Computed values

r2SCAN gives Ag₂Au₅Zn₂In [No. 127] an Ag-site Vzz of 4.29 ×10²¹ V/m², an asymmetry parameter η of the Ag EFG tensor of 0.78, a Zn-site Vzz of 3.94 ×10²¹ V/m², an asymmetry parameter η of the Zn EFG tensor of 0.68, a magnitude of CQ(Zn) of 11.6 MHz and a highest nuclear quadrupole resonance frequency of zinc of 3.24 MHz.
r2SCAN gives LiGdO2 [P21/c] a formation energy per atom of -3.06 eV per atom.
r2SCAN gives Sc₆PdGa₂ [No. 71] a Curie–Weiss temperature of 23 K.
r2SCAN gives Y2NiRuGa4 [Amm2] (remark: metallic, and in good metals electrons carry most of the heat) a B/G of 2.71, a compressional wave velocity of 4.52 km s⁻¹, a shear wave velocity of 2.25 km s⁻¹, an average elastic wave velocity vm of 2.52 km s⁻¹, a θD of 288 K and a minimum lattice thermal conductivity of 0.74 W/m·K.
r2SCAN predicts that ScGaO₃ [No. 148] has a bulk modulus K of 209 GPa.
r2SCAN+U predicts that CeSmO₂Cl₂ [No. 99] has a μ_Ce (excl. Sm 4f moments) of 0.94 μB.
r2SCAN predicts that YTa2Fe2 [I4/mmm] has a Fe–Fe nearest-neighbor distance of 2.25 Å, a dNN(Ta–Fe) of 2.52 Å and a dNN(Y–Fe) of 3.19 Å.
r2SCAN predicts that Ca4Cu3Ag [Pmm2] has an elastic constant C44 of 24.2 GPa, an elastic constant C55 of 23.3 GPa and an elastic constant C66 of 21.6 GPa.